At the harmonic transition-state theory on RPBE//rev-vdW-DF2 level, *CH₃C(C)C(CH₂)CH₂ + *O → *CH₃C(C)C(CH)CH₂ + *OH on Ru(10-15) (remark: a much lower path may exist) shows a lg(kf/s⁻¹) at 200 °C, site-normalised, unit coverages of -8.7, a lg(kf/s⁻¹) at 300 °C, site-normalised, unit coverages of -5.0, a lg(kf/s⁻¹) at 400 °C, site-normalised, unit coverages of -2.3 and a log10 of the reverse rate constant in s⁻¹ at 300 °C, per site at unit coverages of -0.4.
At the r2SCAN with HSE06 band edges + a polaron self-interaction correction level, the P_Ti defect in tetragonal PbTiO₃ (remark: a charge may not be stable; the host's gap is unsure; this method missed its lab check) shows a (+1/0) donor level above the valence band of 2.77 eV, a (+1/0) donor level below the conduction band of 0.29 eV, a (0/-1) acceptor level above the valence band of 2.78 eV and a (0/-1) acceptor level below the conduction band of 0.27 eV.
According to r2SCAN, a Zn atom (neighbours O at 1.95, 1.96, 2.04 and 2.17 Å; nearest metal Zn at 2.84 Å; 1.99 Å from the defect) at an O vacancy (charge +2; the missing O was bonded to 1 In, 1 Ga and 1 Zn; nearest metals Zn at 2.0 Å, Ga at 2.5 Å, In at 2.5 Å, Zn at 3.2 Å and Ga at 3.6 Å) in a-InGaZnO (In:Ga:Zn = 4:2:3) (remark: such values missed their lab check; a learned potential made the glass) has a ⁶⁷Zn NQCC (C_Q) of 33.3 MHz and an asymmetry parameter η of the electric field gradient tensor of 0.52.
At the HSE06 on r2SCAN geometries level, an O atom (bonded to 1 In and 2 Ga; 2.80 Å from the defect) at an O vacancy (charge 0; the missing O was bonded to 2 Ga and 1 Zn; nearest metals Ga at 1.6 Å, Ga at 1.6 Å, Zn at 2.0 Å, Zn at 3.8 Å and In at 3.8 Å) in amorphous InGaZnO4 (remark: such values missed their lab check; a learned potential made the glass) shows an oxygen-17 quadrupolar coupling C_Q of 6.57 MHz.
According to transition-state theory on ωB97M-V//r2SCAN+rVV10, the reaction O-H* + MoO2Cl2 → O-MoO2Cl* + HCl (first ligand exchange) on hydroxylated MgO(111), with 13.1 bridging OH per nm² (0.91 nm² cell) (remark: r2SCAN+rVV10 missed its lab check on barriers) has a log10[k(100 °C)/s⁻¹], starting from the adsorbed state of 8.8, a log10[k(200 °C)/s⁻¹], starting from the adsorbed state of 9.6, a log10[k(300 °C)/s⁻¹], starting from the adsorbed state of 10.1 and a log10[k(400 °C)/s⁻¹], starting from the adsorbed state of 10.5.
According to r2SCAN, an O atom (neighbours Ga at 1.93 Å (which has 6 O), Ga at 1.95 Å (5 O), Ga at 1.96 Å (5 O), Ga at 2.04 Å (4 O); 4.39 Å from the defect) at an O vacancy holding one H (charge 0; as H on metal; the missing O was bonded to 3 Ga; nearest metals Ga at 1.8 Å, Ga at 2.0 Å, Ga at 2.6 Å, Ga at 2.7 Å and Ga at 3.0 Å) in amorphous form of Ga₂O₃ (remark: not checked against measurements; a learned potential made the glass; it may ionize in a larger cell; this form is never the stable one in HSE06) has an isotropic hyperfine interaction constant of the ¹⁷O nucleus of -73.0 MHz, a smallest-magnitude principal value of the ¹⁷O hyperfine tensor of -66.3 MHz, a ¹⁷O hyperfine tensor eigenvalue of second-largest magnitude of -66.4 MHz and a largest-magnitude principal component of the oxygen-17 hyperfine interaction of -86.4 MHz.
According to optB88-vdW//rev-vdW-DF2, CH₃CH₂CH₂CH₃(a) → CH₃CH₂CH₂CH₂(a) + H(a) on the Si-terminated (112) face of the tetragonal polymorph of WSi₂ (remark: the same calculation in rev-vdW-DF2 missed its lab check) has an intrinsic activation energy of the surface step, from the adsorbed reactant of 1.44 eV and an energy of the activated complex relative to the reactant in the gas phase of 0.95 eV.
According to PBEsol on rescaled r2SCAN geometries, an isolated 0.78 nm thick (001) slab of MoSi₂ (I4/mmm) (6 atomic planes, both sides ending in Si 1.29 Å above the adjacent Mo plane as cut, ordered F overlayer adsorbed on the upper side at 9.7 atoms nm⁻², current in the [110] direction at 300 K) (remark: not checked against measurements; for the clean film: very sensitive to the Fermi level) has a ballistic conductance ratio G/G_clean (same crystallographic direction) of 1.38.